DFT results

* orthorhombic LaPrS₃ [Pnma], temperature: 300: HSE lattice thermal conductivity in its best direction at 300 K by the Boltzmann equation in HSE06 3.67 W/(m K), mean lattice thermal conductivity with one isotope of each element at 300 K by the Boltzmann equation in HSE06 2.59 W/(m K), share of the heat-carrying phonons' scattering that is by four-phonon collisions at 300 K by the Boltzmann equation in HSE06 4.6 %, free path beyond which half of the heat is carried at 300 K by the Boltzmann equation in HSE06 22.6 nm, lattice thermal conductivity along a at 300 K by the Boltzmann equation in HSE06 2.33 W/(m K), lattice thermal conductivity along b at 300 K by the Boltzmann equation in HSE06 3.67 W/(m K)
* Cd3ZnSe4 [I-42m], temperature: 300: HSE lattice thermal conductivity in its best direction at 300 K by the Boltzmann equation in HSE06 6.56 W/(m K), mean lattice thermal conductivity with one isotope of each element at 300 K by the Boltzmann equation in HSE06 6.56 W/(m K), share of the heat-carrying phonons' scattering that is by four-phonon collisions at 300 K by the Boltzmann equation in HSE06 17.1 %, free path beyond which half of the heat is carried at 300 K by the Boltzmann equation in HSE06 190.5 nm, lattice thermal conductivity along a at 300 K by the Boltzmann equation in HSE06 6.56 W/(m K), lattice thermal conductivity along b at 300 K by the Boltzmann equation in HSE06 6.56 W/(m K)
* cubic Zn₄OTe₃ [P4̄3m]: HSE lattice thermal conductivity in its best direction at 300 K by the Boltzmann equation in HSE06 3.03 W/(m K)
* Ruddlesden-Popper Ba₂ZrO₄, temperature: 300: HSE lattice thermal conductivity in its best direction at 300 K by the Boltzmann equation in HSE06 3.53 W/(m K), mean lattice thermal conductivity with one isotope of each element at 300 K by the Boltzmann equation in HSE06 3.23 W/(m K), share of the heat-carrying phonons' scattering that is by four-phonon collisions at 300 K by the Boltzmann equation in HSE06 21.3 %, free path beyond which half of the heat is carried at 300 K by the Boltzmann equation in HSE06 6.5 nm, lattice thermal conductivity along a at 300 K by the Boltzmann equation in HSE06 3.53 W/(m K), lattice thermal conductivity along b at 300 K by the Boltzmann equation in HSE06 3.53 W/(m K)
* orthorhombic GdMnO₃ (gadolinium manganite) [Pnma], temperature: 300: HSE (remark: without scattering by spins) lattice thermal conductivity in its best direction at 300 K by the Boltzmann equation in HSE06 6.89 W/(m K), mean lattice thermal conductivity with one isotope of each element at 300 K by the Boltzmann equation in HSE06 5.47 W/(m K), lattice thermal conductivity along a at 300 K by the Boltzmann equation in HSE06 4.36 W/(m K), lattice thermal conductivity along b at 300 K by the Boltzmann equation in HSE06 6.89 W/(m K), lattice thermal conductivity along c at 300 K by the Boltzmann equation in HSE06 5.03 W/(m K)
* β-tantalum oxynitride: HSE lattice thermal conductivity in its best direction at 300 K by the Boltzmann equation in HSE06 26.39 W/(m K)
* trigonal GaGeO₃ [P3̄1m]: HSE lattice thermal conductivity in its best direction at 300 K by the Boltzmann equation in HSE06 43.95 W/(m K)
* Ca2SF2 [P-3m1]: HSE lattice thermal conductivity in its best direction at 300 K by the Boltzmann equation in HSE06 6.06 W/(m K)
* rhombohedral Li₃LuO₃ [R3̄]: HSE lattice thermal conductivity in its best direction at 300 K by the Boltzmann equation in HSE06 4.21 W/(m K)
* orthorhombic CaSc₂O₄ (calcium scandate) [Pnma]: HSE lattice thermal conductivity in its best direction at 300 K by the Boltzmann equation in HSE06 11.07 W/(m K)
* rhombohedral SrZr(BO₃)₂ [R3̄], temperature: 300: HSE lattice thermal conductivity in its best direction at 300 K by the Boltzmann equation in HSE06 5.31 W/(m K), mean lattice thermal conductivity with one isotope of each element at 300 K by the Boltzmann equation in HSE06 4.78 W/(m K), share of the heat-carrying phonons' scattering that is by four-phonon collisions at 300 K by the Boltzmann equation in HSE06 7.8 %, free path beyond which half of the heat is carried at 300 K by the Boltzmann equation in HSE06 20.1 nm, lattice thermal conductivity along a at 300 K by the Boltzmann equation in HSE06 5.31 W/(m K), lattice thermal conductivity along b at 300 K by the Boltzmann equation in HSE06 5.31 W/(m K)
* rhombohedral MgZrN₂ [R3̄m], temperature: 300: HSE lattice thermal conductivity in its best direction at 300 K by the Boltzmann equation in HSE06 19.41 W/(m K), mean lattice thermal conductivity with one isotope of each element at 300 K by the Boltzmann equation in HSE06 17.17 W/(m K), share of the heat-carrying phonons' scattering that is by four-phonon collisions at 300 K by the Boltzmann equation in HSE06 5.8 %, free path beyond which half of the heat is carried at 300 K by the Boltzmann equation in HSE06 35.5 nm, lattice thermal conductivity along a at 300 K by the Boltzmann equation in HSE06 19.41 W/(m K), lattice thermal conductivity along b at 300 K by the Boltzmann equation in HSE06 19.41 W/(m K)
* tetragonal Hg₂SnSiP₄ [I4̄]: HSE lattice thermal conductivity in its best direction at 300 K by the Boltzmann equation in HSE06 2.73 W/(m K)
* Ge(SeO3)2 [P21/c]: HSE lattice thermal conductivity in its best direction at 300 K by the Boltzmann equation in HSE06 13.20 W/(m K)
* BiMnO3 [C2/c], temperature: 300: HSE (remark: without scattering by spins) lattice thermal conductivity in its best direction at 300 K by the Boltzmann equation in HSE06 2.97 W/(m K), mean lattice thermal conductivity with one isotope of each element at 300 K by the Boltzmann equation in HSE06 2.36 W/(m K), lattice thermal conductivity along a at 300 K by the Boltzmann equation in HSE06 2.73 W/(m K), lattice thermal conductivity along b at 300 K by the Boltzmann equation in HSE06 2.00 W/(m K), lattice thermal conductivity along c at 300 K by the Boltzmann equation in HSE06 2.15 W/(m K)
* rhombohedral BaMg₂(PO₄)₂ [R3̄], temperature: 300: HSE lattice thermal conductivity in its best direction at 300 K by the Boltzmann equation in HSE06 4.38 W/(m K), mean lattice thermal conductivity with one isotope of each element at 300 K by the Boltzmann equation in HSE06 3.53 W/(m K), share of the heat-carrying phonons' scattering that is by four-phonon collisions at 300 K by the Boltzmann equation in HSE06 10.4 %, free path beyond which half of the heat is carried at 300 K by the Boltzmann equation in HSE06 6.0 nm, lattice thermal conductivity along a at 300 K by the Boltzmann equation in HSE06 4.38 W/(m K), lattice thermal conductivity along b at 300 K by the Boltzmann equation in HSE06 4.38 W/(m K)